DFT results

Formula	Method	Work of separation [J/m²]	Shortest distance across [Å]	Contact potential [eV]
P6_3/mmc V2AlC (0001) with a Pnma PtGe (001) overlayer	r²SCAN+rVV10	3.71	2.38	-0.136